Simulation summary

an O vacancy near the interface of amorphous SiO2 on amorphous InGaZnO4 (model 2), 3.2 Å into the amorphous InGaZnO4 from interface 1, total charge +1, reaction: H in the O vacancy → the vacancy + H on a nearby anion | HISS (remark: one path at one site in one model; an end point may not be fully relaxed; not checked against measurements) | barrier for the forward reaction: 1.50 eV | reverse energy barrier: 0.50 eV | reaction energy, ΔE: 0.99 eV
near-interface oxygen vacancy in a-HfO2/a-SiO2, 2.7 Å into the amorphous HfO2 from interface 1, total charge 0, reaction: the O vacancy + H2 → 2 H on its cations | r2SCAN (remark: one path at one site in one model; not checked against measurements) | barrier for the forward reaction: 0.12 eV | reverse energy barrier: 2.63 eV | reaction energy, ΔE: -2.51 eV
an O vacancy near the interface of SiO2 on the polar faces of 4H-SiC, 5.2 Å into the amorphous SiO2 from interface 1, the Si face, (0001), of 4H-SiC against SiO2, total charge 0, reaction: Si-Si + HF → Si-F + H-Si | HISS (remark: one path at one site in one model; not checked against measurements) | barrier for the forward reaction: 1.63 eV | reverse energy barrier: 4.27 eV | reaction energy, ΔE: -2.64 eV
Si3≡Si• dangling bond near the HfSiO4/Si(001) interface, 0.6 Å into the Si from interface 1, the upper (001) face of Si against HfSiO4, total charge 0, reaction: Si• + H2O → Si-OH + H | r2SCAN (remark: one path at one site in one model; the released atom ends up bonded, not free; an end point may not be fully relaxed; more than one step, with one saddle converged; the path dips below its start; the reactants have a lower arrangement; not checked against measurements) | barrier for the forward reaction: 0.69 eV
near-interface V_N, Si3N4 on the polar faces of GaN, 6.0 Å into the GaN from interface 2, the N face, (000-1), of GaN against Si3N4, total charge +2, reaction: H in the N vacancy → the vacancy + H on a nearby anion | r2SCAN (remark: one path at one site in one model; not checked against measurements) | barrier for the forward reaction: 2.19 eV
Si-O• centre near the interface of SiO2 on Si(001), model 2, 3.4 Å into the amorphous SiO2 from interface 2, total charge 0, reaction: O-H + H′2 → O-H′ + HH′ | r2SCAN+rVV10 (remark: one path at one site in one model; the same calculation in HSE06 missed its lab check) | barrier for the forward reaction: 2.53 eV | reverse energy barrier: 2.57 eV | reaction energy, ΔE: -0.04 eV
near-interface O dangling bond bonded to two Hf for a-HfO2 on 1L-WSe2, 1.5 Å into the amorphous HfO2 from interface 1, total charge 0, reaction: O-H + H′2 → O-H′ + HH′ | HSE06+D3(BJ) (remark: one path at one site in one model; not checked against measurements) | barrier for the forward reaction: 1.98 eV | reverse energy barrier: 1.91 eV | reaction energy, ΔE: 0.08 eV
SiO2/Si0.75Ge0.25(001) interface with the Si0.75Ge0.25 strained to Si, Si dangling bond (backed by two Si and one Ge, a centre of the Pb family) near the interface, 0.9 Å into the Si0.75Ge0.25 from interface 1, total charge 0, reaction: Si-H → bare Si + H in a nearby bond | r2SCAN (remark: one path at one site in one model; more than one step, with one saddle converged; the same calculation in HSE06 missed its lab check) | barrier for the forward reaction: 2.48 eV